Calculated properties

[r2SCAN+D4] CdLaLuSiO6 in R3: directionally averaged hole effective mass (harmonic mean) = 2.345 m₀
[DFT-PBEsol] Cr3Co6InGa2 in Immm: incompressibility = 216 GPa
[MACE-MPA-0 (machine-learned potential)] YZrO2 in P4/mmm (remark: without LO-TO splitting): maximum zone-center phonon frequency (no LO-TO splitting) = 334 1/cm
[DFT-PBEsol] CsAgMgTe2 in I-4m2 (remark: doubtful: two programs disagree under PBEsol): VRH Poisson's ratio = 0.269, transverse wave speed cT in a polycrystalline solid = 1.529 km s⁻¹, θD from elastic constants = 159.4 K